Calculated properties

wurtzite GaN in P63mc, interstitial H, in its lowest form at each charge; r2SCAN (remark: not checked against measurements); minimum principal component of the elastic dipole tensor, charge state -1, Fermi level at the valence band maximum (positive for expansion): 2.5 eV; intermediate principal value of the force dipole tensor (elastic dipole, positive for dilation of the crystal) in the -1 charge state, E$_{F}$ at the valence band top: 2.5 eV; highest elastic dipole principal value for the defect with charge -1, Fermi level at the top of the valence band (expansion positive): 9.1 eV